First-principles data

(110) tetragonal WPt2Cu surface (P4/mmm, tetragonal), 7.8-Å-thick slab by DFT (LDA) -> density of states within about 0.2 eV of the Fermi level 0.707 states/eV per atom
ZrTi2Nb6 (C2/m) by r2SCAN+SOC -> density of states within about 0.2 eV of the Fermi level 1.557 states/eV per atom
ScHfZn2, (110) slab, approx. thickness 9 Å, Zr instead of the outermost Hf by BEEF-vdW -> density of states within about 0.2 eV of the Fermi level 0.943 states/eV per atom
(10-10) rhombohedral YNi2CuGa4 surface (R-3m, rhombohedral), 4.7-Å-thick slab by DFT-PBEsol -> density of states within about 0.2 eV of the Fermi level 0.417 states/eV per atom
(10-10) NiAs-type niobium monosulfide surface, 11.3-Å-thick slab by DFT-PBEsol -> density of states within about 0.2 eV of the Fermi level 0.635 states/eV per atom
(111) cubic Cs2TaI6 surface (Fm-3m, cubic), 19.7-Å-thick slab by DFT (LDA) -> density of states within about 0.2 eV of the Fermi level 1.064 states/eV per atom
LaY2ScIn4 (R-3m) by DFT (LDA) -> density of states within about 0.2 eV of the Fermi level 0.655 states/eV per atom
(001) tetragonal AuCu2 surface (I41/amd, tetragonal), 11.5-Å-thick slab by v2-sregTM -> density of states within about 0.2 eV of the Fermi level 0.269 states/eV per atom
TiGe, (001) slab, approx. thickness 9 Å, Zr instead of the outermost Ti by DFT-PBEsol -> density of states within about 0.2 eV of the Fermi level 0.383 states/eV per atom
Zr5Ga3, (101) slab, roughly 7 angstroms thick by HSE12s -> density of states within about 0.2 eV of the Fermi level 0.977 states/eV per atom
(010) orthorhombic Sc3Ru2Co surface (Cmmm, orthorhombic), 19.9-Å-thick slab by DFT (LDA) -> density of states within about 0.2 eV of the Fermi level 0.813 states/eV per atom
(100) monoclinic Pt5Al surface (C2/m, monoclinic), 5.7-Å-thick slab by DFT-PBEsol -> density of states within about 0.2 eV of the Fermi level 0.800 states/eV per atom